When F on C's site next to a vacancy of Si in 4H-SiC (P63mc) (4H polytype, charge -2, spin 1/2, on the hexagonal site of Si and the quasi-cubic site of C, about C1 symmetry, nucleus: Si with 4 C at 1.84 to 1.89 Å, 1.84 Å from the atom with the most spin) is calculated with r2SCAN on HSE06 geometries (remark: the isotropic part lacks core polarization), the Fermi-contact hyperfine coupling a for silicon-29 is 30.9 MHz and the anisotropic HF interaction constant b for ²⁹Si (defined by A∥ = a + 2b) is 0.71 MHz.
When the Al_{Si}-S_{Si} associate in diamond cubic Si (Fd3̄m) (charge 0, spin 1/2, about Cs symmetry, nucleus: Si with 1 S at 2.30 Å and 3 Si at 2.34 to 2.38 Å, 4.16 Å from the atom with the most spin, mean of 2 alike) is calculated with DD-PBE0 on HSE06 geometries (remark: the isotropic part lacks core polarization), the Fermi-contact hyperfine coupling a for silicon-29 is -4.21 MHz and the anisotropic HF interaction constant b for ²⁹Si (defined by A∥ = a + 2b) is -4.30 MHz.
When a P_{N} center in beta-Si₃N₄ (P6₃/m) (charge -1, spin 1/2, on the N site with 3 Si at a mean 1.74 Å, about C1 symmetry, nucleus: Si with 4 N at 1.71 to 1.73 Å, 4.77 Å from the atom with the most spin) is calculated with PBEsol on HSE06 geometries (remark: this charge is never the stable one; the isotropic part lacks core polarization), the Fermi-contact hyperfine coupling a for silicon-29 is -85.2 MHz and the anisotropic HF interaction constant b for ²⁹Si (defined by A∥ = a + 2b) is -3.41 MHz.
We ran PBEsol on HSE06 geometries on the V_{Si}-Hᵢ associate in Si₂N₂O (Cmc2₁) (charge -2, spin 1/2, about C1 symmetry, nucleus: Si with 3 N at 1.63 to 1.77 Å and 1 O at 1.67 Å, 4.58 Å from the atom with the most spin) (remark: the isotropic part lacks core polarization) and found that its Fermi-contact hyperfine coupling a for silicon-29 is -9.96 MHz and its anisotropic HF interaction constant b for ²⁹Si (defined by A∥ = a + 2b) is -1.38 MHz.
We ran PBEsol on HSE06 geometries on a Cu_{Si} center in alpha-quartz SiO₂ (P3₂21) (charge +1, spin 2, about C2 symmetry, nucleus: Si with 4 O at 1.59 to 1.69 Å, 3.36 Å from the atom with the most spin, mean of 2 alike) (remark: a lower, rearranged state exists; the isotropic part lacks core polarization) and found that its Fermi-contact hyperfine coupling a for silicon-29 is 7.69 MHz and its anisotropic HF interaction constant b for ²⁹Si (defined by A∥ = a + 2b) is -0.45 MHz.